Calculated properties

r²SCAN run on monoclinic NbMo3N4 (P2/m, monoclinic) finished: calculated Eg = 0.00 eV
HSE03 run on rhombohedral ScGaN2 (R-3m, rhombohedral) finished: calculated Eg = 2.45 eV
r²SCAN run on hexagonal tungsten monosulfide (P-6m2, hexagonal), constrained to the NbS lattice finished: calculated Eg = 0.00 eV
HSE06@PBE run on theta-aluminium oxide (C2/m, monoclinic), -2% [001] uniaxial strain finished: calculated Eg = 6.60 eV; vs experiment: unstrained Al2O3 (θ, C2/m): band gap = 7.4 eV
r²SCAN0 run on trigonal MgCdSe2 (P3m1, trigonal) finished: calculated Eg = 3.35 eV
PBEsol run on orthorhombic Li4SnSiP4 (Amm2, orthorhombic), at 6 GPa finished: calculated Eg = 0.00 eV
PBE+SOC run on hexagonal LaCu2 (P6/mmm, hexagonal), at 3 GPa finished: calculated Eg = 0.00 eV
PBE0 run on Sn3Ge3Si2 (Pmm2), +2% uniaxial strain along [010], other dimensions held finished: calculated Eg = 0.00 eV
HSE06@PBE run on In6Se5S, 2D sheet, -1.2% equibiaxial in-plane strain finished: calculated Eg = 2.68 eV
PBE+D3(BJ) run on trigonal BaNa2S2 (P-3m1, trigonal), constrained to the BaAg2S2 lattice (remark: doubtful: the cell isn't fully relaxed) finished: calculated Eg = 3.20 eV
PBEsol run on tetragonal RbMnSb (P4/nmm, tetragonal) finished: calculated Eg = 0.67 eV
r²SCAN run on trigonal Cu2ScGaO4 (P-3m1, trigonal) finished: calculated Eg = 1.38 eV